Computed values

GGA-PBEsol predicts that CsCl-type rhodium aluminide has a bulk modulus of 213 GPa.
PET-OMat-S (machine-learned potential) gives NbMo₂CN₂ (P-6m2) a bulk modulus of 341 GPa.
As measured, BeS (F-43m) has a bulk modulus of 105 GPa. AM05 predicts that zinc-blende beryllium sulfide (F-43m) has a bulk modulus of 94 GPa.
GGA-PBEsol gives HfGeN₂ (R3m) a bulk modulus of 165 GPa.